Computed values

Task: estimate the r²SCAN result for As1 La1 N1 Ni2 (space group Cmcm, #63).
Answer: electronic density of states near the Fermi level (within about 0.4 eV) 0.657 states/eV per atom

Task: estimate the WC result for S1 Si1 Y2 (space group C2/m, #12).
Answer: electronic density of states near the Fermi level (within about 0.4 eV) 0.258 states/eV per atom

Task: estimate the LAK result for B2 NiAl (space group Pm-3m).
Answer: electronic density of states near the Fermi level (within about 0.4 eV) 0.457 states/eV per atom

Task: estimate the GGA-PBEsol result for Cu1 Ni2 Sn1 (space group P4/mmm, #123).
Answer: electronic density of states near the Fermi level (within about 0.4 eV) 0.517 states/eV per atom

Task: estimate the PBEsol+SOC result for Au4 Rh3 Ru1 (space group C222, #21).
Answer: electronic density of states near the Fermi level (within about 0.4 eV) 1.357 states/eV per atom and ΔE_mix vs. I41/amd RhAu and I41/amd RuAu 8.611 meV per atom

Task: estimate the HSE06 result for Al1 In3 Mg2 Y6 (space group I4mm, #107).
Answer: electronic density of states near the Fermi level (within about 0.4 eV) 0.476 states/eV per atom

Task: estimate the r²SCAN result for Pd3 Si2 Ta1 (space group P4/mmm, #123).
Answer: electronic density of states near the Fermi level (within about 0.4 eV) 0.584 states/eV per atom and highest Γ-point phonon frequency of the simulation cell 282.6 cm⁻¹

Task: estimate the GGA-PBEsol result for CaAu3Al2 (space group P6/mmm) (remark: doubtful).
Answer: electronic density of states near the Fermi level (within about 0.4 eV) 0.407 states/eV per atom

Q: What does optB86b-vdW give for Hf1 Nb1 Se8 Zr2 (space group C2/m, #12) (biaxially strained by -1% in the (100) plane)?
A: The electronic density of states near the Fermi level (within about 0.4 eV) is 0.352 states/eV per atom.

Task: estimate the GGA-PBEsol result for Mo3 S5 Te3 Ti1 (space group P3m1, #156).
Answer: electronic density of states near the Fermi level (within about 0.4 eV) 0.289 states/eV per atom

Task: estimate the LDA result for B3 C1 Pt8 (space group P4/mmm, #123).
Answer: electronic density of states near the Fermi level (within about 0.4 eV) 0.334 states/eV per atom

Task: estimate the HSE06 result for Al3 As2 Ga1 N2 (space group Amm2, #38).
Answer: electronic density of states near the Fermi level (within about 0.4 eV) 0.115 states/eV per atom